Cu3Au-type MnNi<sub>3</sub> (transition: Curie) was studied in PBE force theorem, where its θ<sub>CW</sub> (magnetic force theorem) equals 1111 K, its magnon bandwidth W (force theorem) equals 186 meV and its spin-wave stiffness constant (magnetic force theorem) equals 452 meV Å².
BaSrP2Se6 in P21 (gap: HSE06, wavelength: 589, thickness: 500) was studied in r2SCAN+rVV10 with independent particles and HSE06's gap, at long wavelengths, where its static refractive index in the independent-particle approximation equals 2.44 and its IPA birefringence Δn(0) in the static limit equals 0.107.